Computed values

[PBEsol] Ag₃Cu₃Ba₄ (P2₁/m, No. 11), superlattice with a 2 + 2 repeat: V/N = 29.6 Å^3/atom
[PET-OMat-S (machine-learned potential)] RhCoMoTa (Pmmm, No. 47): V/N = 14.5 Å^3/atom
[r2SCAN+rVV10] Ir₄NiCoSi₄ (P3̄m1, No. 164), superlattice with a 2 + 2 repeat: V/N = 13.2 Å^3/atom
[r2SCAN] AlPtY₂ (Amm2, No. 38): V/N = 23.5 Å^3/atom